Calculated properties

When anti-Ruddlesden-Popper Ca₄Sb₂O [I4/mmm] is calculated with DFT (r2SCAN) (remark: without LO-TO splitting), the top zone-centre optical mode is 342 cm⁻¹.
We ran vdW-DF-cx on tetragonal Nb₃Te₂ [I4/mmm] and found that its magnetic moment per atom is 0.00 μB/atom.
We ran vdW-DF-cx on orthorhombic SrCuO₂ and found that its magnetic moment per atom is 0.00 μB/atom.
We ran DFT (r2SCAN) on Li2AgAl2 [R-3m] and found that its bulk resistivity at room temperature is 5.9 μΩ·cm.
We ran DFT (r2SCAN) on AuCu3-type YPt₃ and found that its bulk resistivity at room temperature is 14.4 μΩ·cm.
We ran r²SCAN, of the electrons alone, at long wavelengths on La2O(IO3)(IO4) [Pc] and found that its RI is 2.155 and its Δn is 0.128.
When cubic cadmium gallate [Fd-3m] (temperature: 300) is calculated with PET-OMAD, anharmonic (SCPH), on a structure that the potential relaxed and DFT didn't, the lowest static phonon frequency in the supercell at 300 K (SCPH, machine-learned potential) is 63 cm⁻¹, the SCPH static frequency of the lowest cell-doubling phonon at 300 K with an MLIP is 63 cm⁻¹, the σ^A(300 K) from SCPH using an ML potential is 0.26, the MLIP-based SCPH lattice vibrational free energy at 300 K is 33.9 meV/atom and the temperature above which the structure is dynamically stable by SCPH with a machine-learning interatomic potential is 0.0 K.
We ran hybrid DFT (HSE06) on K2Mg(TeO3)2 [R-3m] and found that its calculated smallest direct gap is 5.12 eV.